Calculated properties

Bis(tert-butylimido)bis(dimethylamido)molybdenum adsorbed on a full inhibitor layer of pyridine (bound by pyridine → C5H4N* + ½ H2; 4.5 per nm²), less one molecule per cell, on pristine (100) surface of TiN (lateral cell area: 1.78 nm²) was studied in r2SCAN+rVV10 (remark: not checked against measurements), where its molecular adsorption energy, E(surface + molecule) − E(surface) − E(molecule) equals -0.73 eV.

Within rev-vdW-DF2//r2SCAN+rVV10, WF6 adsorbed on native copper oxide modeled as Cu2O(100) with 5.6 bridging OH nm⁻² (lateral cell area: 1.43 nm²) (remark: not checked against measurements) is found to have a molecular adsorption energy, E(surface + molecule) − E(surface) − E(molecule) of -0.45 eV.

Tricarbonyl(trimethylenemethane)ruthenium adsorbed on a full inhibitor layer of trimethoxy(propyl)silane (bound by Si(nPr)(OMe)3 + H* → SiC5H13O2* + CH4O; 1.6 per nm²), less one molecule per cell, on a-Ta2O5 (4.7 OH/nm²) (lateral cell area: 1.27 nm²) was studied in rev-vdW-DF2//r2SCAN+rVV10 (remark: not checked against measurements; one patch of a glass that a learned potential made; the slab has a lower form), where its molecular adsorption energy, E(surface + molecule) − E(surface) − E(molecule) equals -0.58 eV.

AlCl3 adsorbed on a full inhibitor layer of aniline (bound by aniline → C6H6N* + ½ H2; 1.9 per nm²), less one molecule per cell, on Ru(0001) (clean surface) (lateral cell area: 1.57 nm²) was studied in rev-vdW-DF2//r2SCAN+rVV10 (remark: not checked against measurements), where its molecular adsorption energy, E(surface + molecule) − E(surface) − E(molecule) equals -2.47 eV.

Within rev-vdW-DF2//r2SCAN+rVV10, bis(tert-butylimido)bis(dimethylamido)molybdenum adsorbed on a full inhibitor layer of butylphosphonic acid (bound by BuPO3H2 → PC4H10O3* + ½ H2; 5.4 per nm²) on W(110) (clean surface) (lateral cell area: 1.48 nm²) (remark: not checked against measurements; the reference layer relaxed to a lower form) is found to have a molecular adsorption energy, E(surface + molecule) − E(surface) − E(molecule) of -0.62 eV.

Hf(NO3)4 adsorbed on a full inhibitor layer of acetylacetone (enol) (bound by Hacac + NH2* → C5H7O2* + NH3; 3.4 per nm²) on a-Si3N4 with 4.3 NH2/nm² and 4.3 NH/nm² (lateral cell area: 1.16 nm²) was studied in optB88-vdW//r2SCAN+rVV10 (remark: not checked against measurements; one patch of a glass that a learned potential made; the slab has a lower form), where its molecular adsorption energy, E(surface + molecule) − E(surface) − E(molecule) equals -1.70 eV.

Within HSE06-D3(BJ)//r2SCAN+rVV10, HfI4 adsorbed on a full inhibitor layer of butanethiol (bound by BuSH + OH* → C4H9S* + H2O; 3.3 per nm²) on a-HfO2 (6.7 OH/nm²) (lateral cell area: 1.19 nm²) (remark: not checked against measurements; includes a rearrangement of the surface; one patch of a glass that a learned potential made) is found to have a molecular adsorption energy, E(surface + molecule) − E(surface) − E(molecule) of -1.68 eV.

Bis(acetylacetonato)dicarbonylruthenium adsorbed on a full inhibitor layer of (dimethylamino)trimethylsilane (bound by SiMe3(NMe2) + H* → SiC3H9* + C2H7N; 2.8 per nm²) on a-SiO2 (4.1 OH/nm²) (lateral cell area: 1.45 nm²) was studied in optB88-vdW//r2SCAN+rVV10 (remark: not checked against measurements; one patch of a glass that a learned potential made; the slab has a lower form), where its molecular adsorption energy, E(surface + molecule) − E(surface) − E(molecule) equals -1.16 eV.

Within optB88-vdW//r2SCAN+rVV10, TaCl5 adsorbed on a full inhibitor layer of aniline (bound by aniline → C6H6N* + ½ H2; 5.4 per nm²), less one molecule per cell, on Cu(111) (clean surface) (lateral cell area: 1.48 nm²) (remark: not checked against measurements) is found to have a molecular adsorption energy, E(surface + molecule) − E(surface) − E(molecule) of -0.62 eV.

Bis(ethylcyclopentadienyl)ruthenium adsorbed on a full inhibitor layer of (dimethylamino)trimethylsilane (bound by SiMe3(NMe2) → SiC5H14N* + ½ H2; 2.0 per nm²), less one molecule per cell, on bare Mo(110) (1.54 nm² cell) was studied in r2SCAN+rVV10 (remark: not checked against measurements), where its molecular adsorption energy, E(surface + molecule) − E(surface) − E(molecule) equals -2.68 eV.

Within rev-vdW-DF2//r2SCAN+rVV10, (cyclopentadienyl)trimethoxohafnium adsorbed on Co native oxide surface model: wurtzite CoO(0001), 5.7 OH/nm², all bridging (lateral cell area: 1.40 nm²) (remark: not checked against measurements; includes a rearrangement of the surface; this method nearly closes the oxide's gap) is found to have a molecular adsorption energy, E(surface + molecule) − E(surface) − E(molecule) of -1.89 eV.

BCl3 adsorbed on adsorbate-free Ge(100) with p(2×2) dimer buckling (lateral cell area: 1.28 nm²) was studied in rev-vdW-DF2//r2SCAN+rVV10 (remark: this method missed its lab check on desorption; the adsorbed molecule has a nearly broken bond), where its molecular adsorption energy, E(surface + molecule) − E(surface) − E(molecule) equals -0.79 eV.

Within optB88-vdW//r2SCAN+rVV10, acetic acid adsorbed on amorphous MoO3 with an OH density of 4.1 nm⁻², as a model of native Mo oxide (lateral cell area: 1.46 nm²) (remark: not checked against measurements; one patch of a glass that a learned potential made) is found to have a molecular adsorption energy, E(surface + molecule) − E(surface) − E(molecule) of -1.15 eV.

Within rev-vdW-DF2//r2SCAN+rVV10, BCl3 adsorbed on Si(110), with one H on each top Si atom (1.25 nm² cell) (remark: not checked against measurements) is found to have a molecular adsorption energy, E(surface + molecule) − E(surface) − E(molecule) of -0.28 eV.

Within optB88-vdW//r2SCAN+rVV10, HfCl4 adsorbed on a full inhibitor layer of ethanol (bound by EtOH → C2H5O* + ½ H2; 5.4 per nm²) on Co(0001) (clean surface) (lateral cell area: 1.47 nm²) (remark: not checked against measurements; it binds more strongly between the inhibitors) is found to have a molecular adsorption energy, E(surface + molecule) − E(surface) − E(molecule) of -0.49 eV.

Within r2SCAN+rVV10, bis(ethylcyclopentadienyl)ruthenium adsorbed on a full inhibitor layer of (dimethylamino)trimethylsilane (bound by SiMe3(NMe2) + H* → SiC3H9* + C2H7N; 3.4 per nm²) on amorphous TiO2 with 4.1 OH per nm² (1.46 nm² cell) (remark: not checked against measurements; one patch of a glass that a learned potential made) is found to have a molecular adsorption energy, E(surface + molecule) − E(surface) − E(molecule) of -0.74 eV.